| Crystal | Space group | System | Functional | Result |
|---|---|---|---|---|
| Mg4BC | P-3m1 | P-3m1 atomic arrangement with 100% mixed pairs | r²SCAN | mean atomic volume 14.7 Å3/atom |
| AlGa4Ir | I4/mcm | - | r²SCAN | lattice parameter a 6.436 Å; lattice parameter c 9.609 Å; crystal density 8.311 g cm⁻³; average nearest-neighbor distance 2.577 Å; shortest bond length from Ir to its first coordination sphere 2.402 Å; maximum distance from Ir to its first-shell neighbors 2.664 Å |